Calculated properties

compound, case, functional, remark, result
SiGe (F-43m) with C replacing 3.7% of the Si atoms (8.7×10²⁰ cm⁻³), "ordered alloy, periodic array of neutral dopants, at the undoped r2SCAN lattice, no spin-orbit coupling", r2SCAN meta-GGA, not checked against measurements, energy of the conduction valley at L relative to the band edge (undoped host) 0.421 eV
SiGe (F-43m) with In on 3.12% of the Ge sites (7.3×10²⁰ cm⁻³), "ordered alloy, periodic array of neutral dopants, at the undoped r2SCAN lattice, no spin-orbit coupling", HSE06 on r²SCAN geometries, not checked against measurements, energy of the conduction valley at L relative to the band edge (undoped host) 0.427 eV; change on doping in the energy of the conduction valley at L relative to the band edge 0.019 eV
SiGe (F-43m) with Ga replacing 3.7% of the Si atoms (8.7×10²⁰ cm⁻³), "ordered alloy, periodic array of neutral dopants, at the undoped r2SCAN lattice, no spin-orbit coupling", HSE06 on r²SCAN geometries, not checked against measurements, energy of the conduction valley at L relative to the band edge (undoped host) 0.430 eV; change on doping in the energy of the conduction valley at L relative to the band edge 0.003 eV
SiGe (F-43m) with B on 6.25% of the Si sites (1.5×10²¹ cm⁻³), "ordered alloy, periodic array of neutral dopants, at the undoped r2SCAN lattice, no spin-orbit coupling", LAK on r²SCAN geometries, not checked against measurements, energy of the conduction valley at L relative to the band edge (undoped host) 0.450 eV; change on doping in the energy of the conduction valley at L relative to the band edge -0.050 eV